Calculated properties

According to r2SCAN+U, V3MoO6 in R3 has a mean Bader charge (V) of 1.94 e, a mean Bader charge (Mo) of 1.97 e and a mean Bader charge (O) of -1.30 e.
At the DFT (r2SCAN) level, LaRhPdIn in P-3m1 shows a states at the Fermi level of 0.55 per eV per atom.
At the DFT (r2SCAN) level, Ba3Be2[B4O9(OH)](BO3) in No. 8 shows a nearest neighbours (H–O) of 0.97 Å, a nearest neighbours (B–O) of 1.35 Å, a nearest neighbours (Be–O) of 1.57 Å and a nearest neighbours (Ba–O) of 2.59 Å.
According to DFT (r2SCAN), Ca2IrSn8 in P4/mmm has an absorption of a small sphere in water (400 to 700 nm) of 12 μm²/μm³ and an absorption of a small sphere in water (700 to 1350 nm) of 2.7 μm²/μm³.
At the DFT (r2SCAN) level, La3Ni2Si4 in No. 12 shows a field gradient Vzz (Ni) of 3.65 ×10²¹ V/m², a field gradient's asymmetry (Ni) of 0.20, a quadrupole coupling size (Ni) of 14.3 MHz and a highest NQR line (Ni) of 7.19 MHz.
At the DFT (r2SCAN) level, MgZr3Al in Cmcm shows a shear modulus of 31.6 GPa, a Young's modulus of 84.3 GPa, a Poisson ratio of 0.33, a density of 5.03 g/cm³, a hydrostatic bulk modulus of 84.4 GPa and a universal anisotropy index of 7.2.
According to DFT (r2SCAN), YAu2O4 in No. 15 has a bulk over shear modulus of 2.95, a longitudinal sound speed of 4.79 km/s, a transverse sound speed of 2.31 km/s, a mean sound speed of 2.60 km/s, a Debye temperature of 331 K and a minimum lattice thermal conductivity of 0.95 W/(m K).
According to DFT (r2SCAN), La3Au2Ga4 in C2/m has a bulk modulus of 74 GPa.